We ran optB88-vdW//rev-vdW-DF2 on the surface reaction CH3NCCH2* + O* ⟶ CH2CNCH2* + OH* on the Cu(111) slab (remark: the same calculation in rev-vdW-DF2 missed its lab check) and found that its activation energy relative to the separately adsorbed reactants is 0.69 eV.

We ran r²SCAN with HSE06 band edges + a polaron self-interaction correction on Ga incorporated on the Si sublattice in zircon-type HfSiO4 (remark: a charge may not be stable; such peaks were too low in GaN; this method missed its lab check on levels) and found that its peak emission energy Eem for electron capture at charge 0 (if radiative) is 4.82 eV.

We ran rev-vdW-DF2//r²SCAN+rVV10 on the reaction N-H* + PH2(tBu) → N-PH(tBu)* + H2 (PH2(tBu) = (tert-butyl)phosphine) on amorphous Si2N2O with 1.7 NH2, 3.4 OH and 3.4 NH per nm² (1.18 nm² cell) (remark: r2SCAN+rVV10 missed its lab check on barriers; its edge-sharing tetrahedra may be unusually reactive; one patch of a glass that a learned potential made; the slab has a lower form) and found that its activation energy from the adsorbed state is 2.21 eV and its ETS relative to the separated reactants is 1.73 eV.

We ran B3LYP-D4/C-PCM with no outer waters on the [NbO(H3SiO4)(OH)2(H2O)2] species in an aqueous medium (distorted octahedral, singlet, ligand bound by 1 O, protonated at O ×3; ligand, in any protonation state: silicate) and found that its Nb–ligand bond length (O donor) is 2.007 Å, its Nb–O distance (terminal oxo) is 1.735 Å, its min. bond length (Nb-OH) is 1.944 Å, its d_max(Nb–OH) is 1.966 Å, its shortest Nb–O(water) distance is 2.292 Å and its d_max(Nb–OH2) is 2.448 Å.